First-principles data

At the r2SCAN level, Mg solute in tantalum disilicide (P6₂22) (Δμ_i ≤ 0 and vacancy E_f ≥ 0 as the only bounds on the rich limits, no limits from other compounds) (remark: this method missed its lab check) shows an equilibrium activation energy for diffusion by the Si vacancy mechanism, relative to its most stable site (Ta-rich limit) of 2.25 eV and an equilibrium E_a for Si-vacancy-assisted diffusion from the ground-state site, Si-rich of 2.94 eV.